Computed values

When *N2O → *N2 + *O on CO*-precovered Ru(0001), 9.8 CO* nm⁻² (surface cell area 1.02 nm²) is calculated with harmonic transition-state theory on r²SCAN+rVV10//rev-vdW-DF2 (remark: the same calculation in rev-vdW-DF2 missed its lab check on clean surfaces' barriers), the log10(k_f/s⁻¹) at 200 °C is 7.3, the log10(k_f/s⁻¹) at 300 °C is 8.1, the log10(k_f/s⁻¹) at 400 °C is 8.7, the log10 of the reverse rate coefficient in s⁻¹ per surface site at 300 °C, for unit coverages of the reacting species is -16.9 and the log10 of the reactive sticking coefficient at 300 °C, neglecting site blocking by the layer is -0.2.

We ran harmonic transition-state theory on optB88-vdW//rev-vdW-DF2 on the reaction CH2C(CH)CH2* → CH2CCH* + CH2* on Al-terminated Ni2Al3(10-11) (remark: the same calculation in rev-vdW-DF2 missed its lab check on barriers) and found that its log10(k_f/s⁻¹) at 200 °C is -3.6, its log10(k_f/s⁻¹) at 300 °C is -0.7, its log10(k_f/s⁻¹) at 400 °C is 1.4 and its log10 of the reverse rate coefficient in s⁻¹ per surface site at 300 °C, for unit coverages of the reacting species is -2.6.